Simulation summary

Compound	System	Theory	Remark	Result
aqueous oxidation of the Si-H bond of SiH2(NH2)-H (a cluster model of hydrogen-rich nitride or polysilazane) by peracetic acid	stepwise oxidation mechanism, 3 additional explicit waters, etchant concentration 1 mol/L	r2SCAN-D4/SMD//B3LYP-D4	this method missed its lab check; the change with temperature is unreliable; probably overstates the barrier, as another protonated group would leave first	log10 of the per-bond transition state theory rate in s⁻¹ at 80 °C in 1 M etchant 6.3
the aqueous cleavage of the Si-Si bond of Si(OH)2-Si on an edge of a ten-atom cage cut from silicon and capped with H, as on a (100) face (a cluster model of silicon) by HF with H3O⁺	3 further explicit waters, etchant at 1 mol/L, its parts already together, associative path	LC-ωPBE-D3(BJ)/SMD//B3LYP-D4	this method missed its lab check; the change with temperature is unreliable; a lower path may exist	log10(k_Eyring/s⁻¹) per bond at 80 °C with 1 mol/L pre-associated etchant -4.4
aqueous peracetic acid with HF oxidizing the Ge-Ge bond of the germanium model cluster GeH(GeH3)2-GeH3	extra explicit H2O: 3, etchant: 1 M and preassociated, oxidation: single-step	r2SCAN-D4/SMD//B3LYP-D4	this method missed its lab check; the change with temperature is unreliable; another saddle is lower in this method; B3LYP-D4 and ωB97M-V disagree, so the saddle may be misplaced; ωB97M-V's barriers for Ge and SiGe are far above those from measured etch rates	log10(k_Eyring/s⁻¹) per bond at 80 °C with 1 mol/L pre-associated etchant -2.4
breaking of the Al-O bond in a cluster model of Al2O3, AlF2(H2O)-OAl(OH)2(H2O), on reaction with HF in the aqueous phase	3 additional explicit water molecules, 1 M etchant, pathway in which the metal first binds the incoming group	PBE0-D3(BJ)/SMD//B3LYP-D4	this method missed its lab check; the change with temperature is unreliable; the metal has fewer neighbors than in many solids, so may react far more easily than its film; the metal may hold too few waters; ωB97M-V's barriers on metals are below measured ones; forms with a further bridge, which can be much lower, were left out	log10 of the per-bond transition state theory rate in s⁻¹ at 80 °C in 1 M etchant 7.8
hydrolysis of the Al–O bond in the Al2O3 cluster model AlCl2(H2O)-OAl(OH)2(H2O) by H2O in aqueous solution	model with 3 extra explicit waters, bond hydrolysis in pure water	PBE0-D3(BJ)/SMD//B3LYP-D4	this method missed its lab check; the change with temperature is unreliable; the metal has fewer neighbors than in many solids, so may react far more easily than its film; the metal may hold too few waters; ωB97M-V's barriers on metals are below measured ones; forms with a further bridge, which can be much lower, were left out	log10 of the Eyring rate constant per bond (s⁻¹) in pure water at 80 °C 4.9; log10 of the Eyring rate constant per bond (s⁻¹) in pure water at 160 °C 6.4
the aqueous cleavage of the Si-N bond of Si(NH2)2-NH in the ring Si(NH2)2NH(SiH2NH) (a cluster model of silicon nitride) by water (helped by H3PO4)	3 further explicit waters, etchant at 1 mol/L, associative path	ωB97M-V/C-PCM//B3LYP-D4	this method missed its lab check; the change with temperature is unreliable; ωB97M-V's Si-N barriers are far below those from measured etch rates	log10 of the per-bond transition state theory rate in s⁻¹ at 80 °C in 1 M etchant 8.5; log10 of the per-bond transition state theory rate in s⁻¹ at 160 °C in 1 M etchant 7.3
the aqueous cleavage of the Si-Si bond of Si(SiH3)F2-SiH3 (a cluster model of silicon) by OH⁻	1 further explicit water, etchant at 1 mol/L, associative path	r2SCAN-D4/SMD//B3LYP-D4	this method missed its lab check; the change with temperature is unreliable; with so few waters the barrier may be far off	log10 of the per-bond transition state theory rate in s⁻¹ at 80 °C in 1 M etchant 7.0
aqueous cleavage of the Si-N bond of the silicon oxynitride cluster model Si(OSiH3)3-NHSiH3 by HF2⁻ with NH4⁺	with 3 extra water molecules treated explicitly, 1 mol L⁻¹ preassembled etchant, via an associative pathway	r2SCAN-D4/SMD//B3LYP-D4	this method missed its lab check; the change with temperature is unreliable; ωB97M-V's Si-N barriers are far below those from measured etch rates	log10(k_Eyring/s⁻¹) per bond at 80 °C with 1 mol/L pre-associated etchant 4.3
the aqueous oxidation of the Si-P bond of SiH2(OH)-PH2 (a cluster model of phosphorus-doped silicon) by H2O2 with HCl	3 further explicit waters, etchant at 1 mol/L, its parts already together, multistep oxidation	LC-ωPBE-D3(BJ)/SMD//B3LYP-D4	this method missed its lab check; the change with temperature is unreliable	log10(k_Eyring/s⁻¹) per bond at 80 °C with 1 mol/L pre-associated etchant -5.4
aqueous cleavage of the Si-P bond of SiH2(OH)-PH2 (a cluster model of phosphorus-doped silicon) by HF with H3O⁺	with 3 extra water molecules treated explicitly, 1 mol L⁻¹ preassembled etchant, via an associative pathway	PBE0-D3(BJ)/SMD//B3LYP-D4	this method missed its lab check; the change with temperature is unreliable	log10(k_Eyring/s⁻¹) per bond at 80 °C with 1 mol/L pre-associated etchant 3.8
the aqueous cleavage of the Si-C bond of Si(OH)2-CH2 in the ring Si(OH)2CH2(SiH2CH2)2 (a cluster model of SiC or SiCO) by HF2⁻	3 further explicit waters, etchant at 1 mol/L, associative path	LC-ωPBE-D3(BJ)/SMD//B3LYP-D4	this method missed its lab check; the change with temperature is unreliable	log10 of the per-bond transition state theory rate in s⁻¹ at 80 °C in 1 M etchant -14.5
HF2⁻ attack on an Al(OH)F(H2O)-NHAl(OH)2(H2O) cluster representing AlN with Al–N bond rupture in aqueous medium	3 additional explicit water molecules, 1 M etchant, pathway in which the metal first binds the incoming group	ωB97M-V/C-PCM//B3LYP-D4	this method missed its lab check; the change with temperature is unreliable; rough, as its top isn't a saddle; the metal has fewer neighbors than in many solids, so may react far more easily than its film; the metal may hold too few waters; ωB97M-V's barriers on metals are below measured ones; forms with a further bridge, which can be much lower, were left out	log10 of the per-bond transition state theory rate in s⁻¹ at 80 °C in 1 M etchant 5.7
aqueous cleavage of the Si-O bond of Si-OH at a corner of the cube Si8O12, whose other corners bear H (a cluster model of SiO2) by water (helped by H3PO4)	1 M etchant, 3 more waters treated explicitly, associative channel	r2SCAN-D4/SMD//B3LYP-D4	this method missed its lab check; the change with temperature is unreliable	log10 of the per-bond transition state theory rate in s⁻¹ at 80 °C in 1 M etchant 0.2; log10 of the per-bond transition state theory rate in s⁻¹ at 160 °C in 1 M etchant 0.4
the aqueous cleavage of the Ga-O bond of Ga(OH)2(H2O)-OGa(OH)2(H2O) (a cluster model of Ga2O3) by acid hydrolysis with H3O⁺	3 further explicit waters, etchant at 1 mol/L, hydrolysis	PBE0-D3(BJ)/SMD//B3LYP-D4	this method missed its lab check; the change with temperature is unreliable; the metal has fewer neighbors than in many solids, so may react far more easily than its film; the metal may hold too few waters; ωB97M-V's barriers on metals are below measured ones; forms with a further bridge, which can be much lower, were left out	log10 of the per-bond transition state theory rate in s⁻¹ at 80 °C in 1 M etchant 7.8; log10 of the per-bond transition state theory rate in s⁻¹ at 160 °C in 1 M etchant 6.4
the aqueous cleavage of the Si-Si bond of SiF-Si at a corner of a ten-atom cage cut from silicon and capped with H, as on a (111) face (a cluster model of silicon) by NH2O⁻	3 further explicit waters, etchant at 1 mol/L, associative path	LC-ωPBE-D3(BJ)/SMD//B3LYP-D4	this method missed its lab check; the change with temperature is unreliable	log10 of the per-bond transition state theory rate in s⁻¹ at 80 °C in 1 M etchant 3.1
aqueous Zr–N bond scission via acid hydrolysis with H3O⁺ in a ZrF3-NHZr(OH)3 cluster representing the oxidized surface of zirconium nitride	1 M etchant, +3 explicit H2O, hydrolytic cleavage	r2SCAN-D4/SMD//B3LYP-D4	this method missed its lab check; the change with temperature is unreliable; the metal has fewer neighbors than in many solids, so may react far more easily than its film; the metal may hold too few waters; ωB97M-V's barriers on metals are below measured ones; forms with a further bridge, which can be much lower, were left out	log10 of the per-bond transition state theory rate in s⁻¹ at 80 °C in 1 M etchant 4.0; log10 of the per-bond transition state theory rate in s⁻¹ at 160 °C in 1 M etchant 5.7
Si–N bond cleavage in Si(CH2SiH3)(OH)2-NHSiH3 (SiCN cluster model) by HF with H3PO4 in aqueous solution	with 3 extra water molecules treated explicitly, 1 mol L⁻¹ preassembled etchant, via an associative pathway	ωB97M-V/C-PCM//B3LYP-D4	this method missed its lab check; the change with temperature is unreliable; ωB97M-V's Si-N barriers are far below those from measured etch rates	log10(k_Eyring/s⁻¹) per bond at 80 °C with 1 mol/L pre-associated etchant 3.2; log10(k_Eyring/s⁻¹) per bond at 160 °C with 1 mol/L pre-associated etchant 2.9
the aqueous cleavage of the Si-O bond of Si(OH)3-OSi(OH)3 (a cluster model of SiO2) by H3PO4	4 further explicit waters, etchant at 1 mol/L, associative path	LC-ωPBE-D3(BJ)/SMD//B3LYP-D4	this method missed its lab check; the change with temperature is unreliable	log10 of the per-bond transition state theory rate in s⁻¹ at 80 °C in 1 M etchant 0.8; log10 of the per-bond transition state theory rate in s⁻¹ at 160 °C in 1 M etchant 0.8
OH⁻ attack on a SiF3-Ge(GeH3)3 cluster representing SiGe with Si–Ge bond rupture in aqueous medium	1 M etchant, 3 more waters treated explicitly, associative channel	ωB97M-V/C-PCM//B3LYP-D4	this method missed its lab check; the change with temperature is unreliable; rough, as its top isn't a saddle; ωB97M-V's barriers for Ge and SiGe are far above those from measured etch rates	log10 of the per-bond transition state theory rate in s⁻¹ at 80 °C in 1 M etchant 4.5
the aqueous cleavage of the Si-N bond of SiF3-N(SiH3)2 (a cluster model of silicon nitride) by HF	2 further explicit waters, etchant at 1 mol/L, associative path	ωB97M-V/C-PCM//B3LYP-D4	this method missed its lab check; the change with temperature is unreliable; ωB97M-V's Si-N barriers are far below those from measured etch rates	log10 of the per-bond transition state theory rate in s⁻¹ at 80 °C in 1 M etchant 5.0
the aqueous oxidation of the Si-Si bond of Si(OH)2-Si on an edge of a ten-atom cage cut from silicon and capped with H, as on a (100) face (a cluster model of silicon) by H2O2 with HCl	3 further explicit waters, etchant at 1 mol/L, its parts already together, multistep oxidation	LC-ωPBE-D3(BJ)/SMD//B3LYP-D4	this method missed its lab check; the change with temperature is unreliable	log10(k_Eyring/s⁻¹) per bond at 80 °C with 1 mol/L pre-associated etchant -5.9
aqueous silicon–hydrogen bond oxidation in the Si(SiH3)3–H cluster model of Si with peracetic acid as the oxidizing agent	oxidation by a one-step mechanism, 1 mol dm⁻³ etchant, 3 explicit water molecules added	PBE0-D3(BJ)/SMD//B3LYP-D4	this method missed its lab check; the change with temperature is unreliable; another saddle is lower in this method	log10 of the per-bond transition state theory rate in s⁻¹ at 80 °C in 1 M etchant -7.1
the aqueous cleavage of the Ti-N bond of TiF3-NHTi(OH)3 (a cluster model of the oxidised surface of a nitride of Ti) by HF2⁻	3 further explicit waters, etchant at 1 mol/L, a path on which the metal first binds the new group	LC-ωPBE-D3(BJ)/SMD//B3LYP-D4	this method missed its lab check; the change with temperature is unreliable; the metal has fewer neighbors than in many solids, so may react far more easily than its film; the metal may hold too few waters; ωB97M-V's barriers on metals are below measured ones; forms with a further bridge, which can be much lower, were left out	log10 of the per-bond transition state theory rate in s⁻¹ at 80 °C in 1 M etchant 4.3
Si–H bond cleavage in SiH2(OH)-H by OH⁻ in aqueous solution	1 M etchant, 3 more waters treated explicitly, associative channel	LC-ωPBE-D3(BJ)/SMD//B3LYP-D4	this method missed its lab check; the change with temperature is unreliable	log10 of the per-bond transition state theory rate in s⁻¹ at 80 °C in 1 M etchant 3.8